compound & case & theory & remark & quadrupole coupling C_Q of ¹⁷O [MHz] \\
\hline
a-InGaZnO4 obtained at a quenching rate of 3 K ps⁻¹ & O atom (bonded to 1 Ga and 3 Zn; to 2 Ga and 2 Zn without the defect; 2.49 Å from the defect) at an O vacancy holding one H (charge -1; as H on metal; the missing O was bonded to 2 Ga and 2 Zn; nearest metals Zn at 1.3 Å, Zn at 1.6 Å, Ga at 2.3 Å, In at 2.8 Å and Ga at 3.2 Å) & HSE06 on r²SCAN geometries & such values missed their lab check; a learned potential made the glass; it may ionize in a larger cell; metals trap two of the electrons, and in HSE06 such forms are almost never as stable as charge +1 & 3.51 \\